DFT results

formula	symmetry	case	theory	remark	result
SrZr4(AsO4)6	R-3	(01-12) surface, ending in As over O	r²SCAN	-	surface formation energy 1.15 J/m²
PbTiO₃ (lead titanium oxide)	C2/c, #15	nickel substitutional on titanium, site 4e at 0 0.7 0.25	HSE	further charges may be stable	transition level ε(4+/2+) measured from the VBM 0.23 eV; transition level ε(4+/2+) measured down from the CBM 3.62 eV; transition level ε(2+/0) measured from the VBM 0.56 eV; transition level ε(2+/0) measured down from the CBM 3.30 eV; transition level ε(0/-) measured from the VBM 1.09 eV; transition level ε(0/-) measured down from the CBM 2.76 eV
MoSeS (molybdenum sulfoselenide)	P3̄m1, #164	fluorine substitutional on selenium, in the growth that favours it most	r2SCAN+rVV10 with HSE06 band edges	-	E_form (E_F at midgap) 1.35 eV
monoclinic hafnium dioxide	-	complex of a barium substitutional on hafnium and a tin substitutional on hafnium	r²SCAN	-	pair binding energy for Ba_Hf⁻ + Sn_Hf⁰ → (Ba_Hf–Sn_Hf)⁻ (positive means attraction) 0.53 eV; pair binding energy for Ba_Hf²⁻ + Sn_Hf⁰ → (Ba_Hf–Sn_Hf)²⁻ (positive means attraction) 0.32 eV